Q: What does HSE06 give for the Y 3d5/2 core level of YRh2Si2 [I4/mmm]?
A: The binding energy relative to the Fermi level is 155.15 eV.

Task: estimate the r2SCAN result for the C 1s photoelectron line of cubic NbC (reference: graphite, in space group 194).
Answer: binding energy relative to the Fermi level 282.77 eV, BE shift -1.63 eV, initial-state shift -0.32 eV and final-state screening contribution to the chemical shift -1.31 eV

Task: estimate the r2SCAN result for the Hf 4f photoelectron line of Hf2Pd [I4/mmm] (reference: hafnium, in space group 194).
Answer: binding energy relative to the Fermi level 14.19 eV, BE shift -0.01 eV, initial-state shift -0.08 eV and final-state screening contribution to the chemical shift 0.06 eV

Task: estimate the r2SCAN result for the Nb 3d photoelectron line of A15 Nb3Au (reference: niobium, in space group 229).
Answer: binding energy relative to the Fermi level 202.87 eV, BE shift 0.57 eV, initial-state shift 0.68 eV and final-state screening contribution to the chemical shift -0.12 eV

Q: What does r2SCAN give for the Mo 3d photoelectron line of AgMo6Te6 [C2/m] (reference: molybdenum, in space group 229)?
A: The binding energy relative to the Fermi level is 227.38 eV, the BE shift is -0.52 eV, the initial-state shift is -0.52 eV and the final-state screening contribution to the chemical shift is 0.00 eV.

Q: What does r2SCAN give for the Se 3d photoelectron line of Chevrel-phase Mo3Se4 (reference: 2H-NbSe2, in space group 194)?
A: The binding energy relative to the Fermi level is 53.40 eV, the BE shift is 0.30 eV, the initial-state shift is 0.29 eV and the final-state screening contribution to the chemical shift is 0.00 eV.

Q: What does r2SCAN give for the U 4f photoelectron line of RbAuUSe3 [Cmcm] (reference: uranium, in space group 63)?
A: The binding energy relative to the Fermi level is 375.42 eV, the BE shift is -1.98 eV, the initial-state shift is -0.96 eV and the final-state screening contribution to the chemical shift is -1.03 eV.

Task: estimate the r2SCAN result for the Fe 2p photoelectron line of Heusler Co2FeGe (reference: LaFePO, in space group 129).
Answer: binding energy relative to the Fermi level 707.87 eV, BE shift 1.07 eV, initial-state shift 1.25 eV and final-state screening contribution to the chemical shift -0.18 eV

Task: estimate the r2SCAN result for the Au 4f photoelectron line of LuAu3Al7 [R-3c] (reference: gold, in space group 225).
Answer: binding energy relative to the Fermi level 85.83 eV, BE shift 1.83 eV, initial-state shift 1.84 eV and final-state screening contribution to the chemical shift -0.01 eV

Task: estimate the r2SCAN result for the Rh 3d core level of Y3Rh4Ge13 [Pm-3n] (reference: rhodium, in space group 225).
Answer: binding energy relative to the Fermi level 307.81 eV, BE shift 0.61 eV, initial-state shift 0.10 eV and final-state screening contribution to the chemical shift 0.51 eV

Task: estimate the r2SCAN result for the Ge 3d photoelectron line of Cr3Si-type V3Ge (reference: germanium, in space group 227).
Answer: binding energy relative to the Fermi level 28.15 eV, BE shift -1.21 eV, initial-state shift -0.97 eV and final-state screening contribution to the chemical shift -0.24 eV

Task: estimate the r2SCAN result for the Mn 2p photoelectron line of Co2MnAl [Fm-3m] (reference: ferromagnetic MnP, in space group 62).
Answer: binding energy relative to the Fermi level 638.21 eV, BE shift -0.49 eV, initial-state shift -0.92 eV and final-state screening contribution to the chemical shift 0.44 eV